{"compound": "As-terminated In0.5Ga0.5As(001) capped with Al2O3", "system": "O vacancy (charge 0; 2.8 Å into the amorphous Al2O3 from the interface; nearest its centre are Al at 1.2 Å, Al at 1.8 Å and Al at 2.2 Å) in a stack", "method": "PBEsol on HSE06 geometries", "remark": "atoms' shifts narrowly missed their lab check; one small model of the interface; the alloy is an ordered stand-in", "initial-state contribution to the defect-induced O 1s binding-energy shift of an atom 3.2 Å from the defect's center [eV]": -0.49, "defect-induced initial-state Al 2p binding-energy shift for one atom 3.3 Å from the defect center (lower-valued of 2 site types at that distance) [eV]": 0.06, "defect-induced initial-state Al 2p binding-energy shift for one atom 3.3 Å from the defect center (higher-valued of 2 site types at that distance) [eV]": 0.23, "initial-state contribution to the defect-induced Al 2p binding-energy shift of an atom 3.5 Å from the defect's center [eV]": 0.00, "initial-state contribution to the defect-induced O 1s binding-energy shift of an atom 3.5 Å from the defect's center [eV]": -0.01}
{"compound": "o-phase Hf0.5Zr0.5O2(100) on an amorphous Al2O3 layer", "system": "O vacancy (charge -1; spin moment 1 μB; at the interface; nearest its centre are Al at 2.1 Å, Hf at 2.1 Å and Zr at 2.1 Å) in a stack", "method": "PBEsol on HSE06 geometries", "remark": "atoms' shifts narrowly missed their lab check; one small model of the interface; the alloy is an ordered stand-in", "initial-state contribution to the defect-induced O 1s binding-energy shift of an atom 3.2 Å from the defect's center [eV]": -0.13, "defect-induced initial-state O 1s binding-energy shift for one atom 3.4 Å from the defect center (lower-valued of 2 site types at that distance) [eV]": -0.42, "defect-induced initial-state O 1s binding-energy shift for one atom 3.4 Å from the defect center (higher-valued of 2 site types at that distance) [eV]": -0.26, "initial-state contribution to the defect-induced O 1s binding-energy shift of an atom 3.5 Å from the defect's center [eV]": -0.19}
{"compound": "Hf0.5Zr0.5O2 on SiO2 (both amorphous)", "system": "interstitial H (charge -1; 3.0 Å into the amorphous Hf0.5Zr0.5O2 from the interface; nearest its centre are H at 0.0 Å, Zr at 2.0 Å and Zr at 2.1 Å) in a stack", "method": "PBEsol on HSE06 geometries", "remark": "atoms' shifts narrowly missed their lab check; one small model of the interface", "initial-state contribution to the defect-induced O 1s binding-energy shift of an atom 2.7 Å from the defect's center [eV]": -0.05, "initial-state contribution to the defect-induced O 1s binding-energy shift of an atom 2.8 Å from the defect's center [eV]": -0.13, "initial-state contribution to the defect-induced O 1s binding-energy shift of an atom 3.1 Å from the defect's center [eV]": -0.20, "initial-state ΔBE(O 1s) due to the defect (avg. of 3 atoms, 3.5 Å from defect center) [eV]": -0.14, "initial-state contribution to the defect-induced Zr 3d binding-energy shift of an atom 3.6 Å from the defect's center [eV]": -0.14, "initial-state contribution to the defect-induced O 1s binding-energy shift of an atom 3.7 Å from the defect's center [eV]": -0.26}
{"compound": "SiO2/4H-SiC(1-100) stack", "system": "interstitial H (charge -1; 1.2 Å into the amorphous SiO2 from the interface; nearest its centre are H at 0.0 Å, O at 1.0 Å and C at 1.7 Å) in a stack", "method": "PBEsol on HSE06 geometries", "remark": "atoms' shifts narrowly missed their lab check; one small model of the interface; its carriers may lie in a trap of the stack's own; the H stays a proton, with its electrons on the stack's own atoms", "defect-induced initial-state O 1s binding-energy shift for one atom 3.4 Å from the defect center (higher-valued of 2 site types at that distance) [eV]": -0.47, "initial-state contribution to the defect-induced C 1s binding-energy shift of an atom 3.5 Å from the defect's center [eV]": -0.63, "initial-state contribution to the defect-induced Si 2p binding-energy shift of an atom 3.6 Å from the defect's center [eV]": -0.44}
{"compound": "Al2O3 on SiO2 (both amorphous)", "system": "interstitial H (charge -1; 4.5 Å into the amorphous SiO2 from the interface; nearest its centre are H at 0.0 Å, Si at 1.5 Å and O at 2.3 Å) in a stack", "method": "PBEsol on HSE06 geometries", "remark": "atoms' shifts narrowly missed their lab check; one small model of the interface", "defect-induced initial-state O 1s binding-energy shift for one atom 3.6 Å from the defect center (lower-valued of 2 site types at that distance) [eV]": -1.05, "defect-induced O 1s BE shift without final-state effects (mean of 2 atoms 3.6 Å from the defect center, higher signed value of the 2 site types there) [eV]": -0.73, "initial-state contribution to the defect-induced Si 2p binding-energy shift of an atom 3.8 Å from the defect's center [eV]": -1.20}
{"compound": "SiO2-capped Si0.5Ge0.5(001) pseudomorphically strained to silicon", "system": "interstitial H (charge 0; spin moment 1 μB; 0.6 Å into the amorphous SiO2 from the interface; nearest its centre are H at 0.0 Å, Si at 1.5 Å and O at 2.5 Å) in a stack", "method": "PBEsol on HSE06 geometries", "remark": "atoms' shifts narrowly missed their lab check; one small model of the interface; the alloy is an ordered stand-in; includes a wider rearrangement of the stack", "initial-state contribution to the defect-induced O 1s binding-energy shift of an atom 3.1 Å from the defect's center [eV]": 0.09, "defect-induced Si 2p core-level binding energy shift (initial-state approximation, single atom at 3.2 Å from the defect centre, 3rd highest in value of 3 groups there) [eV]": -0.02, "initial-state contribution to the defect-induced Si 2p binding-energy shift ΔEB of an individual atom 3.2 Å from the defect center (algebraically 2nd highest of 3 distinct shifts at that distance) [eV]": 0.06, "defect-induced ΔEB(Si 2p) (initial state, one atom 3.2 Å from the defect center, highest of 3 distinct values there) [eV]": 0.39, "initial-state contribution to the defect-induced Si 2p binding-energy shift of an atom 3.3 Å from the defect's center [eV]": 0.46, "initial-state contribution to the defect-induced O 1s binding-energy shift of an atom 3.4 Å from the defect's center [eV]": 0.02}
{"compound": "Al2O3 on Si(001)", "system": "O vacancy (charge +2; 2.8 Å into the amorphous Al2O3 from the interface; nearest its centre are Al at 2.1 Å, O at 2.1 Å and O at 2.3 Å) in a stack", "method": "PBEsol on HSE06 geometries", "remark": "atoms' shifts narrowly missed their lab check; one small model of the interface; includes a wider rearrangement of the stack", "initial-state contribution to the defect-induced O 1s binding-energy shift of an atom 3.0 Å from the defect's center [eV]": 0.72, "defect-induced O 1s core-level binding energy shift (initial-state approximation, single atom at 3.1 Å from the defect centre, 3rd highest in value of 3 groups there) [eV]": 0.33, "initial-state contribution to the defect-induced O 1s binding-energy shift ΔEB of an individual atom 3.1 Å from the defect center (algebraically 2nd highest of 3 distinct shifts at that distance) [eV]": 0.60, "defect-induced ΔEB(O 1s) (initial state, one atom 3.1 Å from the defect center, highest of 3 distinct values there) [eV]": 0.69, "initial-state contribution to the defect-induced Al 2p binding-energy shift of an atom 3.1 Å from the defect's center [eV]": 0.82, "initial-state contribution to the defect-induced Al 2p binding-energy shift of an atom 3.2 Å from the defect's center [eV]": 0.84}
{"compound": "a-HfO2 on monolayer WSe2", "system": "O dangling bond (backed by one Hf) (charge -1; 1.0 Å into the amorphous HfO2 from the interface; nearest its centre are O at 0.0 Å, Hf at 1.8 Å and O at 3.0 Å) in a stack", "method": "PBEsol on HSE06+D3(BJ) geometries", "remark": "atoms' shifts narrowly missed their lab check; one small model of the interface", "initial-state contribution to the defect-induced O 1s binding-energy shift of an atom 4.0 Å from the defect's center [eV]": -0.18, "initial-state contribution to the defect-induced Hf 4f binding-energy shift of an atom 4.0 Å from the defect's center [eV]": -0.20, "defect-induced initial-state O 1s binding-energy shift for one atom 4.2 Å from the defect center (lower-valued of 2 site types at that distance) [eV]": -0.35, "defect-induced initial-state O 1s binding-energy shift for one atom 4.2 Å from the defect center (higher-valued of 2 site types at that distance) [eV]": -0.15}